Crystal	System	Theory	Remark	Shift of the electron barrier (positive if the effective work function rises) [eV]
La_Zr in the TiN(001)/m-ZrO<sub>2</sub>(010)/TiN(001) stack	2.7 Å from the electrode's outer plane at interface 1, at a site bonded to 1 N + 6 O, 9.2×10¹³ per cm²	DFT-HSE06	one site in one model; only its sign was checked against measurements	0.01
interstitial N in a W(110)/m-HfO<sub>2</sub>(010)/W(110) stack	1.3 Å from the electrode's outer plane at interface 1, 9.4×10¹³ per cm²	DFT-r2SCAN	one site in one model; only its sign was checked against measurements	0.10
interstitial O in a stack of monoclinic HfO2(010) between TiN(001) electrodes with 7.5 more O per nm²	2.4 Å inside the electrode from interface 1, 9.4×10¹³ per cm²	DFT-PBEsol	one site in one model; the defect moves or rebonds away from this site; includes a wider rearrangement of the stack; only its sign was checked against measurements	0.02
an O vacancy in a stack of amorphous Al2O3 between TiN(001) electrodes with 5.2 more O per nm²	3.8 Å from the electrode's outer plane at interface 2, in the amorphous Al2O3, at a site bonded to 3 Al, 8.6×10¹³ per cm²	LAK	one site in one model; includes a wider rearrangement of the stack; another form of the defect shifts it differently; only its sign was checked against measurements	-0.52
Al on Ti's site in a stack of orthorhombic Hf0.5Zr0.5O2 between TiN(111) electrodes	in the electrode's outer plane at interface 1, at a site bonded to 3 N + 1 O + 1 Zr, 6.3×10¹³ per cm²	LAK	one site in one model; includes another atom's leaving its site; the oxide holds a little charge at the Fermi level; only its sign was checked against measurements	0.04
interstitial H in a stack of monoclinic HfO2(001) between Ti3AlC(001) electrodes	1.8 Å from the electrode's outer plane at interface 1, 7.5×10¹³ per cm²	DFT-r2SCAN	one site in one model; only its sign was checked against measurements	0.03